| Formula | Space group | Method | Remark | Formation energy [eV atom⁻¹] | measured |
|---|---|---|---|---|---|
| intermetallic FeCo2Al4 | I4/mmm | HSE | doubtful: it includes the strain energy of another functional's geometry | -0.3 | - |
| intermetallic AgZn5 | P4/mmm | LAK | doubtful: it includes the strain energy of another functional's geometry | 0.1 | - |
| hafnium nitride (Hf5N4) | R-3m | r²SCAN | - | -1.8 | - |
| intermetallic CoNiSn2 | P21/m | r²SCAN | - | 0.2 | - |
| tungsten ruthenium sulfide (W3RuS4) | P-1 | MACE-MPA-0 (machine-learned potential) | - | -0.3 | - |
| MoRu4Co3 | Cmm2 | OFR2 | doubtful: it includes the strain energy of another functional's geometry | 0.1 | - |
| Ge5Si7C4 | Pm | MACE-MPA-0 (machine-learned potential) | - | 0.3 | - |
| intermetallic PdNiCuSn | Pmmm | r²SCAN-L | - | -0.2 | - |
| FeNi2B | Pnma | r²SCAN | doubtful: it includes the strain energy of another functional's geometry | -0.2 | - |
| barium lead sulfide (Ba3PbS4) | P4/mmm | BEEF-vdW | - | -1.9 | - |
| InGa5P2As4 | P3m1 | HSE | doubtful: it includes the strain energy of another functional's geometry | -0.4 | - |
| TaNb2WCo8 | P3m1 | r²SCAN | - | 0.0 | - |
| Li2O | I41/amd | r²SCAN | - | -1.7 | Li2O (fluorite type, Fm-3m): formation enthalpy -142.4 kcal/mol, or -2.058 eV/atom (298 K) |
| Sc2SnN3 | P-3m1 | GGA-PBEsol | - | -1.2 | - |
| IrTl2AsO8 | Cmmm | LDA | doubtful: it includes the strain energy of another functional's geometry | -1.0 | - |
| scandium silver hafnium selenide (ScAgHfSe4) | Imma | GGA-PBEsol | - | -1.2 | - |